First-principles data

Within r2SCAN meta-GGA, a (10-10) slab of hexagonal Au4PdSr (P-6m2) (outermost layer SrAu, subsurface Pd and, on the other side, outermost layer Au, subsurface 2 Au) is found to have a mean surface energy γ of 0.98 J m-2 and an average isotropic surface stress (positive = tensile) of 1.5 N/m.

Within r²SCAN with HSE06 band edges, the O_As defect in orthorhombic ZnSiAsP (I212121) is found to have an E(1+/1-) - E_VBM of 1.10 eV and an E_CBM - E(1+/1-) of 0.72 eV.

Within r2SCAN meta-GGA, a (0001) slab of trigonal Cu2YbLiP2 (P-3m1) (outermost layer half a plane of Li, subsurface Cu) is found to have a surface energy σ of 0.61 J m-2.

The H_i defect in triclinic Re3TlSe4Cl2 (P-1) was studied in r²SCAN+rVV10 with HSE06 band edges, where its E(1+/1-) - E_VBM equals 1.33 eV and its E_CBM - E(1+/1-) equals 0.86 eV.

The N_O defect in hexagonal Y2O3 (P-3m1) (Wyckoff position 1a (0, 0, 0)) was studied in r²SCAN with HSE06 band edges, where its E(3+/2+) - E_VBM equals 0.98 eV, its E_CBM - E(3+/2+) equals 4.77 eV, its E(0/1-) - E_VBM equals 2.07 eV and its E_CBM - E(0/1-) equals 3.68 eV.

A (10-11) slab of rhombohedral IrMn2Ba3O9 (R-3m) (outermost layer half a plane of BaO, subsurface Ba, from the bulk band edges) was studied in HSE06 hybrid DFT, where its ionization potential equals 3.98 eV.

A (001) slab of orthorhombic KYSe2O6 (Pnma) (outermost layer 2 O, subsurface Se and Y) was studied in r2SCAN meta-GGA, where its occupied surface-state energy relative to the VBM equals 0.23 eV and its directionally averaged tensile surface stress equals 0.1 N/m.

rocksalt PbTe was studied in r²SCAN+rVV10, where its hull distance equals 0.0 meV per atom, its cohesive energy of the solid equals 3.29 eV atom⁻¹, its density equals 8.13 g/cm³ and its heat of formation with spin-orbit effects included equals -0.394 eV atom⁻¹. In experiments on it, the cohesive energy is 465 kJ/mol (heats of formation), the density is 8.2459 g/cm³ (altaite, 298 K, X-ray) and the formation enthalpy is -0.366 eV/atom (298 K).

Within r²SCAN with HSE06 band edges, the Ca_Ge defect in CaGeO3 perovskite (Pnma) (in the growth limit that most favours this defect) (remark: further charges may be stable) is found to have an E_form at the VBM (q = -1) of 6.25 eV and an E_form at the VBM (q = -2) of 7.76 eV.

Within HSE06 hybrid DFT, a (011) slab of orthorhombic Zr3Sr5F22 (P21212) (outermost layer 2 F, subsurface F and F, from the bulk band edges) is found to have a CBM depth below vacuum of 2.14 eV.

Within r²SCAN with HSE06 band edges, the Va_Pd defect in trigonal PdLaSbO6 (P312) (at the chemical potentials of the host's decomposition phases) (remark: further charges may be stable) is found to have an E_form at the VBM (q = +2) of 5.09 eV, an E_form at the VBM (q = +1) of 4.59 eV, an E_form at the VBM (q = 0) of 5.86 eV, an E_form at the VBM (q = -1) of 7.48 eV, an E_form at the VBM (q = -2) of 9.29 eV and an E_form at the VBM (q = -4) of 13.34 eV.

The Li_Cd defect in tetragonal In2CdGeAs4 (I-42m) was studied in HSE06 hybrid DFT, where its E(0/1-) - E_VBM equals 0.02 eV and its E_CBM - E(0/1-) equals 0.45 eV.

A (0001) slab of rhombohedral Al4Ti3C6 (R-3m) (outermost layer Al, subsurface C) was studied in r2SCAN meta-GGA, where its surface energy σ equals 1.09 J m-2.

Zr4AlC2 (Cmcm) was studied in r2SCAN meta-GGA, where its E_form equals -0.73 eV atom⁻¹.

Ni on Cu's site in Na2Cu4S3 (C2/m) (site 4i at 0.47 0 0.87) was studied in r²SCAN with HSE06 band edges (remark: further charges may be stable), where its N_unpaired (q = 0) equals 1.

Within r²SCAN+U, a (111) slab of cubic MoKCs2F6 (Fm-3m) (outermost layer half a plane of K, subsurface Cs, from the bulk band edges) is found to have an ionization potential of 3.40 eV.